r2SCAN predicts that orthorhombic YRuCu in Imma, No. 74 (-1% (001) biaxial strain) has a maximum first-shell Ru–neighbour separation r$_{max}$ of 2.661 Å and a strain along the (001) plane normal of 1.222 %.